{"compound": "amorphous SiO2 film surface with an areal OH density of 4.1/nm²", "system": "MoO2Cl2 adsorbed on a full inhibitor layer of pivalic acid (bound by tBuCOOH + OH* → C5H9O2* + H2O; 2.8 per nm²), A = 1.45 nm² per cell", "method": "optB88-vdW//r²SCAN+rVV10", "remark": "not checked against measurements; one patch of a glass that a learned potential made; the slab has a lower form", "molecular adsorption energy (negative if bound) [eV]": -0.73}